Calculations on Zr3Fe (No. 62) with DFT-PBEsol yield a total magnetic moment per atom of 0.00 μB per atom.

Calculations on Ce2ZrO6 (No. 11) with DFT (r2SCAN) yield a total magnetic moment per atom of 0.00 μB per atom.

With DFT (r2SCAN), we obtain for Hf4O7(CO3) (No. 2) a total magnetic moment per atom of 0.00 μB per atom.

Calculations on beta-vanadyl phosphate (No. 62) with DFT (r2SCAN) yield a total magnetic moment per atom of 0.00 μB per atom.